Calculated properties

Crystal	Symmetry	Theory	Density [g/cm³]	Energy above competing phases [meV/atom]	Cohesive energy [eV/atom]
ScMoSbO<sub>6</sub>	P-1	r²SCAN+rVV10	5.23	8	5.80